When trigonal HgB<sub>2</sub>S<sub>2</sub> in P-3m1 is calculated with r²SCAN+rVV10, the shear modulus μ is 28 GPa and the Young's modulus E is 71 GPa.
When tetragonal InPCl<sub>8</sub> in I-4 is calculated with DFT-HSE06, the calculated bandgap is 4.6 eV.
When ZrTi6N7 in R-3 is calculated with DFT-r2SCAN, the E<sub>f</sub> is -1.9 eV/atom.
When Sc3Hf2WOs6 in P-3m1 is calculated with DFT-r2SCAN, the net spin moment is 0.0 μB per atom.
When rhombohedral Fe<sub>3</sub>O<sub>2</sub>(O<sub>2</sub>)<sub>3</sub> in R-3m is calculated with PBEsol+DMFT at 600 K, the relative change in ρ at one-tenth of the assumed scattering rate is 6 %, the electronic thermal conductivity κ<sub>e</sub> in the paramagnetic state at 600 K from DMFT is 1.8 W/m-K and the thermoelectric power factor S²σ of the paramagnetic phase at 600 K from DMFT is 0.0 μW/(cm K²).
When orthorhombic Cs<sub>2</sub>CuNbTe<sub>4</sub> in Pca2<sub>1</sub> is calculated with DFT-r2SCAN, the average sound velocity v<sub>m</sub> is 1.29 km s⁻¹, the fastest elastic wave speed in any crystal direction is 2.26 km s⁻¹, the minimum acoustic velocity v<sub>min</sub> over all propagation directions is 0.95 km s⁻¹, the acoustic impedance Z (polycrystal) is 10.0 MRayl and the κ<sub>min</sub> (Cahill, 300 K) is 0.21 W/m-K.
When W3N2 in R-3m is calculated with DFT-r2SCAN, the B<sub>0</sub> is 385 GPa.
When the (001) face of monoclinic ordered Na<sub>4</sub>In<sub>0.5</sub>Ga<sub>8.5</sub>N<sub>21</sub> in Pm is calculated with DFT-r2SCAN, the surface formation energy is 0.2 J m⁻².
When AgCu4CdSn2Te4Se4 in P-42m is calculated with DFT-PBEsol, the E<sub>f</sub> is -0.2 eV/atom.
We ran DFT-r2SCAN on hexagonal Al<sub>4</sub>GeC<sub>4</sub> in P6<sub>3</sub>mc and found that its volume per atom is 12 Å³ per atom.
We ran Boltzmann equation in r²SCAN+U on rhombohedral NiPtO<sub>3</sub> in R3c (temperature: 300) and found that its r2SCAN+U BTE mode-averaged phonon linewidth normalized by frequency at 300 K is 0.71 % and its coherence fraction κ<sub>C</sub>/κ<sub>L</sub> at 300 K (r2SCAN+U, BTE) is 0.48 %.
When NaSn2As2 in R-3m is calculated with optB86b-vdW, the volumetric mass density is 5.25 g/cm³, the energy above the convex hull of competing phases is -25 meV atom⁻¹ and the total density of states (TDOS) at E<sub>F</sub> is 0.34 per eV per atom.
When monoclinic Mn<sub>4</sub>FeS<sub>5</sub> in C2/m is calculated with DFT-r2SCAN, the E<sub>f</sub> is -0.9 eV/atom.
When Cs2 Hg1 Sn1 Te4 in I-42m is calculated with DD-RSH-CAM with spin-orbit coupling, the calculated bandgap is 1.6 eV.
When Co2Be9B in R3m is calculated with DFT-r2SCAN, the ω<sub>log</sub> (r2SCAN) is 43.8 meV and the r2SCAN-calculated λ × mean-squared phonon energy is 739 meV².
We ran DFT-r2SCAN on the (100) face of orthorhombic La<sub>2</sub>MgO<sub>4</sub> in Cmce and found that its ionisation energy is 5.5 eV.